Ba2CuZn (P63/mmc) / r2SCAN+rVV10 / cell volume per atom 37 Å³/atom
BaCaTi2O6 (Amm2) / DFT (r2SCAN) / cell volume per atom 12 Å³/atom
Mg5CdS6 (C2/m) / DD-r2SCANH with spin-orbit coupling / computed E_gap 3.8 eV
WMoB (Fmmm), temperature: 300 / PET-OMAD, anharmonic (SCPH), on a structure that the potential relaxed and DFT didn't / MLIP-based SCPH lowest static phonon frequency of the superlattice at 300 K 20 1/cm / lowest cell-doubling ω_static (SCPH, 300 K, MLIP) 101 1/cm / anharmonicity score σ^A with quantum zero-point fluctuations at 300 K from SCPH using an MLIP 0.16 / SCPH phonon free energy at 300 K using a machine learning interatomic potential 15.2 meV per atom / anharmonicity score at 300 K for classical nuclei from SCPH with an ML potential 0.15